{"compound": "pair of bare Ru(0001) and, as its reference, amorphous TiO2 with 4.1 OH/nm²", "system": "initial uptake of tricarbonyl(trimethylenemethane)ruthenium after the inhibitor butylphosphonic acid (100 Pa; a layer with a one-molecule gap in each cell wherever it stays), precursor partial pressure 10 Pa", "method": "transition-state theory on r2SCAN+rVV10 (no better than guessing on published processes)", "remark": "this method missed its lab check on sticking probabilities; first steps on ideal surfaces, not a film's selectivity; one patch of a glass that a learned potential made; this approach missed its lab check on selectivity; uptake on Ru(0001) is rough; uptake on TiO2 is rough", "log10 of the ratio of the uptake rate on Ru(0001) to that on TiO2 at 150 °C": -0.8, "log10 of the ratio of the uptake rate on Ru(0001) to that on TiO2 at 250 °C": -0.7}